Computed values

Formula & Symmetry & Case & measured & Theory & Result \\
\hline
TiMoN2 & P-6m2, No. 187 & - & - & SevenNet-l3i5 (machine-learned potential) & Voigt–Reuss–Hill shear modulus 100.5 GPa; Young's modulus E in the Hill approximation 268.5 GPa; C11 444.0 GPa; C12 237.4 GPa; C13 108.9 GPa; C33 655.4 GPa \\
Al2Cu & Cmcm & (010) surface, 17.5 Å film & - & GGA-PBE & average DOS within approximately ±0.2 eV of the Fermi level 0.348 states/eV per atom \\
B20 nickel monosilicide & P2_13, No. 198 & (001) facet, 4.5-Å-thick slab & NiSi (Pnma): work function 4.84 eV (approximate value) & r²SCAN & work function Φ 4.8 eV \\
Cu2Al3 & P-3m1, No. 164 & point defect H_i^{0}, 30-atom host supercell, Al-rich regime & - & GGA-PBE & formation energy 0.8 eV \\
NaTl-type LiZn & Fd-3m & (111) surface, 3.5 Å film & - & PET-OMat-S (machine-learned potential) & surface formation energy 1.1 J m-2 \\
Sr2NF & R-3m & (11-20) surface, 7.6 Å film & - & GGA-PBE & surface formation energy 0.8 J m-2 \\
PdNiSi2 & Pmn2_1, No. 31 & (100) facet, 8.5-Å-thick slab & - & GGA-PBEsol & surface formation energy 1.8 J m-2 \\
BiSb3SeTe5 & Cm, No. 8 & point defect Te_Sb^{0} (site 2 of 3), supercell size: 30 atoms & - & PBE+D3(BJ) & average displacement of first-nearest-neighbor atoms away from the defect site 0.024 angstrom; displacement d_max of the most displaced host atom 0.152 angstrom \\